Calculations on an O dangling bond (backed by one Si) near the interface of SiO2 on Si(001) (model 4) (3.1 Å into the amorphous SiO2 from interface 2, Fermi level at the VBM of Si, against H2 molecules) with r2SCAN (remark: one site in one model; not checked against measurements) yield a formation energy in charge state -1, referenced to the H-passivated site of 1.97 eV.